{"compound": "ordered Si1.5Ge0.5C", "space_group": "I-4m2, tetragonal", "system": "gallium replacing silicon (GaSi) (next to 4 C), 1 in 15", "method": "GGA-PBE", "density of states within about 0.4 eV of the Fermi level [states/eV per atom]": 0.186}
{"compound": "ordered CrMo0.75W0.25N2", "space_group": "P-3m1, trigonal", "method": "GGA-PBE", "remark": "doubtful", "density of states within about 0.4 eV of the Fermi level [states/eV per atom]": 0.677}